Formula	Functional	Remark	Energy penalty for substitutional occupancy by Ta relative to its most stable state there [eV]	Energy of the Ta–vacancy pair on the Ru lattice sites above the Ta ground-state configuration there [eV]	Energy difference between the Ta interstitial or interstitialcy and the most stable state of Ta there [eV]
Ta diffusion along the (21-31) twin boundary in hcp Ru	RPBE	the same calculation in r2SCAN missed its lab check	0.00	0.97	1.43